At the ωB97M-V/SMD//B3LYP-D4 level, the aqueous-phase hydrolysis of the Ga-O linkage by H$_{3}$O⁺ in the GaF$_{2}$(H$_{2}$O)-OGa(OH)$_{2}$(H$_{2}$O) cluster representing Ga$_{2}$O$_{3}$ (hydrolysis in 1 M etchant with 3 extra explicit solvent waters) (remark: this method missed its lab check; the change with temperature is unreliable; the metal has fewer neighbors than in many solids, so may react far more easily than its film; the metal may hold too few waters; ωB97M-V's barriers on metals are below measured ones; forms with a further bridge, which can be much lower, were left out) shows a Gibbs free energy of activation ΔG‡ at 80 °C for the greatest climb from the reactants or any previously reached minimum of 43.3 kJ mol⁻¹, a log10 of the pseudo-first-order Eyring rate constant per bond in s⁻¹ at 80 °C and 1 mol/L etchant of 6.5, a Gibbs free energy of activation ΔG‡ at 160 °C for the greatest climb from the reactants or any previously reached minimum of 45.8 kJ mol⁻¹ and a log10 of the pseudo-first-order Eyring rate constant per bond in s⁻¹ at 160 °C and 1 mol/L etchant of 7.4. At the r²SCAN+rVV10 level, a freestanding (011)-oriented HfO$_{2}$ thin film 8 cation layers thick, cut from the ferroelectric orthorhombic Pca2_1 phase (P along c, 2 F⁻ adsorbed on the P+ surface and 2 F substituting for O on the P− surface per 37 Å²) (remark: not checked against measurements; includes the effect of the field from its faces' net charge; it may have no barrier to the lower form; only metastable) shows a half the slab's total excess 2D stress along the 5.22 Å lattice vector (tensile positive) of -2.31 N/m, a half the slab's total excess 2D stress perpendicular to the 5.22 Å lattice vector (tensile positive) of 3.49 N/m and a magnitude of the excess shear stress per face along the 5.22 Å cell edge of 0.01 N/m. At the HSE06+rVV10 on r²SCAN+rVV10 geometries level, lone Al atom on a substrate-free h-BN monolayer with a four-atom hole left by taking out one B and its three nearest neighbours (adatom binding site, substrate supercell of 68 atoms) shows a HOMO energy relative to the vacuum level on the atom's side of -3.97 eV and an energy of the lowest unoccupied state referenced to the atom-side vacuum level of -2.73 eV. According to PBE0-D3(BJ), the gas-phase reaction MoCp(allyl)(CO)2 + H2 → Mo(allyl)H(CO)2 + CpH has an absolute value of the TS imaginary frequency of 849 cm^-1, a r$_{TS}$(H-H, breaking) of 1.276 angstrom, a R$_{TS}$(Mo-C) for bond breaking of 2.785 angstrom, a d$_{TS}$(C-H), forming bond of 1.318 angstrom and a d$_{TS}$(Mo-H), forming bond of 1.782 angstrom.